We ran hybrid DFT (HSE06) on monoclinic RbTi5Se8 (C2/m) and found that its electronic density of states near the Fermi level (within about 0.4 eV) is 0.353 states/eV per atom.